Computed values

Calculations on Sr2MgZn4Si3 (P-4m2) with r2SCAN meta-GGA yield an average Bader volume of Sr of 18.5 Å³, an average Bader volume of Mg of 7.3 Å³, an average Bader volume of Zn of 19.5 Å³ and an average Bader volume of Si of 25.0 Å³. With r2SCAN meta-GGA, we obtain for InPd6Ba2B (R-3m, no. 166) an interband imaginary permittivity ε″ at 0.5 eV of 33, an interband imaginary permittivity ε″ at 0.75 eV of 32, an interband imaginary permittivity ε″ at 1 eV of 31, an interband imaginary permittivity ε″ at 1.25 eV of 19, an interband imaginary permittivity ε″ at 1.5 eV of 14 and an interband imaginary permittivity ε″ at 2 eV of 21. With r2SCAN+rVV10, we obtain for C13H17N3O (Cc, no. 9) a dE_g/dP of -113 meV/GPa, a computed volume deformation potential of the band gap a_V of 1.34 eV, a computed volume deformation potential of the minimum direct band gap of 1.22 eV and a bulk modulus of elasticity of 11.8 GPa. With r2SCAN+rVV10 shifted to the HSE06 gap, we obtain for AlScBa2S5 (Cmc21, no. 36) a real part of the refractive index for E ∥ a at 589 nm of 2.40, a refractive index at 589 nm for light polarized along b of 2.36 and an index of refraction for c-polarized light (589 nm) of 2.34. With r2SCAN+rVV10, we obtain for InYFr2I6 (Fm-3m, no. 225) an electron band mass of 0.96 m₀. With r2SCAN meta-GGA, we obtain for Mo2BaTeO9 (P21, no. 4) a shear modulus μ of 30.0 GPa, an elastic modulus (E) of 76.5 GPa, a Poisson's ratio ν of 0.28, a ρ_calc of 5.41 g/cm3, a bulk modulus of elasticity of 55.5 GPa and a universal anisotropy of 0.23. Calculations on Ti4In2CN (P-3m1) with r2SCAN meta-GGA yield a formation energy from the elements of -1.00 eV/atom. With r2SCAN+U, we obtain for CaFeP2O7 (P-1) a ⟨q_Bader⟩(Ca) of 1.67 e, a ⟨q_Bader⟩(Fe) of 1.54 e, a ⟨q_Bader⟩(P) of 3.88 e and a ⟨q_Bader⟩(O) of -1.57 e.